ferroelectric orthorhombic hafnium oxide, fluorine on the oxygen site adjacent to yttrium on the hafnium site (FO–YHf), charge -1, spin 1/2, on the O site with 3 Hf at a mean 2.10 Å, about C1 symmetry, nucleus: Hf with 7 O at 2.06 to 2.25 Å, 3.15 Å from the atom with the most spin / DD-PBE0 on HSE06 geometries (remark: this charge is never the stable one; the electron may be partly the host's own) / ∫(ρ↑ − ρ↓) dV over the atom's Voronoi cell 0.220 electrons
ordered Hf$_{0.5}$Zr$_{0.5}$O$_2$ (Pc), silver on the hafnium site (AgHf), polar orthorhombic phase, Hf and Zr in alternate (001) planes, charge 0, spin 1/2, about C1 symmetry, nucleus: Zr with 7 O at 2.02 to 2.27 Å, 2.1 Å from the atom with the most spin / r²SCAN on HSE06 geometries / ∫(ρ↑ − ρ↓) dV over the atom's Voronoi cell -0.013 electrons
4H-silicon carbide, mercury on the silicon site (HgSi), 4H polytype, charge 0, spin 1, on the hexagonal site of Si, about Cs symmetry, nucleus: Hg with 4 C at 2.12 to 2.21 Å, part of the defect, 2.21 Å from the atom with the most spin / DD-PBE0 on HSE06 geometries / ∫(ρ↑ − ρ↓) dV over the atom's Voronoi cell 0.210 electrons
silicon, substitutional tungsten (WSi), charge -1, spin 1/2, about D2d symmetry, nucleus: Si with 4 Si at 2.35 to 2.36 Å, 3.88 Å from the atom with the most spin, mean of 8 alike / PBEsol on HSE06 geometries / ∫(ρ↑ − ρ↓) dV over the atom's Voronoi cell 0.006 electrons